Simulation summary

Task: estimate the PBEsol on HSE06 geometries result for an aluminum–carbon defect pair (Al_Zr–C_O) in monoclinic ZrO2 [P2_1/c] (charge +2, spin 1/2, on the O site with 3 Zr at a mean 2.09 Å, about C1 symmetry, nucleus: Zr with 6 O at 2.02 to 2.29 Å and 1 C at 2.63 Å, 2.63 Å from the atom with the most spin).
Answer: ⁹¹Zr nuclear quadrupole coupling constant (NQCC) 50.2 MHz and net spin within the atom's Voronoi cell 0.129 electrons

Q: What does PBEsol on HSE06 geometries give for a fluorine–phosphorus defect pair (F_O–P_Si) in ZrSiO4 [I4_1/amd] (charge -1, spin 1/2, about C1 symmetry, nucleus: Zr with 7 O at 2.14 to 2.33 Å and 1 F at 2.18 Å, with the most spin) (remark: not checked against measurements; this charge is never the stable one)?
A: The ⁹¹Zr nuclear quadrupole coupling constant (NQCC) is -25.3 MHz.

Q: What does HSE06 hybrid DFT give for rhodium substituting for hafnium (Rh_Hf) in ordered Hf0.5Zr0.5O2 [Pc] (polar orthorhombic phase, Hf and Zr in alternate (001) planes, charge -2, spin 1/2, about C1 symmetry, nucleus: Zr with 7 O at 1.96 to 2.29 Å, 3.49 Å from the atom with the most spin) (remark: not checked against measurements)?
A: The ⁹¹Zr nuclear quadrupole coupling constant (NQCC) is -42.7 MHz and the quadrupolar asymmetry parameter η_Q is 0.89.

Task: estimate the r2SCAN on HSE06 geometries result for a zirconium–nitrogen defect pair (Zr_Hf–N_i) in monoclinic HfO2 (charge +2, spin 1/2, about C1 symmetry, nucleus: Zr with 7 O at 2.07 to 2.29 Å and 1 N at 2.40 Å, part of the defect, 2.4 Å from the atom with the most spin).
Answer: ⁹¹Zr nuclear quadrupole coupling constant (NQCC) -17.7 MHz and net spin within the atom's Voronoi cell -0.008 electrons

Task: estimate the HSE06 hybrid DFT result for a sulfur–zirconium defect pair (S_N–Zr_Al) in wurtzite AlN [P6_3mc] (charge +1, spin 1/2, about Cs symmetry, nucleus: Zr with 4 N at 2.04 to 2.42 Å and 1 S at 2.44 Å, part of the defect and with the most spin) (remark: not checked against measurements).
Answer: ⁹¹Zr nuclear quadrupole coupling constant (NQCC) -24.2 MHz and quadrupolar asymmetry parameter η_Q 0.03

Task: estimate the r2SCAN on HSE06 geometries result for Zr on Y's site next to interstitial O in cubic Y2O3 [Ia-3] (charge 0, spin 1/2, on the Y site with 6 O at a mean 2.28 Å, about C1 symmetry, nucleus: Zr with 7 O at 2.12 to 2.25 Å, part of the defect, 2.12 Å from the atom with the most spin) (remark: this charge is never the stable one; the sign means little, as η is near 1).
Answer: ⁹¹Zr nuclear quadrupole coupling constant (NQCC) -18.0 MHz

Q: What does PBEsol on HSE06 geometries give for a zirconium–zirconium defect pair (Zr_Al–Zr_Al) in α-Al2O3 (charge +1, spin 1/2, about D3 symmetry, nucleus: Zr with 6 O at 2.02 to 2.16 Å, part of the defect and with the most spin, mean of 2 alike) (remark: not checked against measurements)?
A: The ⁹¹Zr nuclear quadrupole coupling constant (NQCC) is -16.3 MHz.

Q: What does r2SCAN on HSE06 geometries give for an arsenic–zirconium defect pair (As_Si–Zr_Si) in α-quartz SiO2 [P3_221] (charge 0, spin 1/2, about C1 symmetry, nucleus: Zr with 5 O at 1.92 to 2.84 Å, part of the defect, 3.25 Å from the atom with the most spin) (remark: this charge is never the stable one)?
A: The ⁹¹Zr nuclear quadrupole coupling constant (NQCC) is 43.4 MHz and the net spin within the atom's Voronoi cell is 0.000 electrons.